beta-zirconium oxyphosphate by r²SCAN => Zr root mean square displacement (1D RMSD) at 0 K 0.032 Å, P root mean square displacement (1D RMSD) at 0 K 0.037 Å, O root mean square displacement (1D RMSD) at 0 K 0.060 Å